{"formula": "Pt3SiSr4", "sg": "Pmm2", "xc": "r2SCAN", "η of the EFG at Si": 0.05}
{"formula": "AuCa2Rh3", "sg": "R-3m", "xc": "r2SCAN", "η of the EFG at Rh": 0.72}
{"formula": "La2NiPt4Sb3", "sg": "P-4m2", "xc": "r2SCAN", "η of the EFG at Ni": 0.21}
{"formula": "NiAu5In4", "sg": "C2/m", "xc": "r2SCAN", "η of the EFG at Ni": 0.32}
{"formula": "FeRhPd2Pt2", "sg": "Pmc21", "xc": "r2SCAN", "η of the EFG at Rh": 0.54}
{"formula": "CoIr4La2P3", "sg": "P-4m2", "xc": "r2SCAN", "η of the EFG at La": 0.05}
{"formula": "Ba7PdAu4", "sg": "Cm", "xc": "r2SCAN", "η of the EFG at Pd": 0.20}
{"formula": "Ag2GaSr5", "sg": "I4/mcm", "xc": "r2SCAN", "η of the EFG at Ag": 0.56, "electric field gradient V_zz at Ga [×10²¹ V/m²]": 0.99, "η of the EFG at Ga": 0.00, "magnitude of the Ga quadrupole coupling constant [MHz]": 4.10, "highest Ga NQR frequency [MHz]": 2.05}
{"formula": "La2Au6Si3", "sg": "P-62m", "xc": "r2SCAN", "η of the EFG at Si": 0.08}
{"formula": "AlCo2Ir2V2Zn", "sg": "P-4m2", "xc": "r2SCAN", "η of the EFG at Co": 0.43, "electric field gradient V_zz at Ir [×10²¹ V/m²]": 2.24, "η of the EFG at Ir": 0.14}
{"formula": "IrMn2Ru", "sg": "P4/mmm", "xc": "r2SCAN", "η of the EFG at Mn": 0.71, "electric field gradient V_zz at Ru [×10²¹ V/m²]": 2.47}
{"formula": "IrNi2Rh", "sg": "Pmm2", "xc": "r2SCAN", "η of the EFG at Rh": 0.58, "electric field gradient V_zz at Ir [×10²¹ V/m²]": 6.03, "η of the EFG at Ir": 0.66, "magnitude of the Ir quadrupole coupling constant [MHz]": 119, "highest Ir NQR frequency [MHz]": 63.7}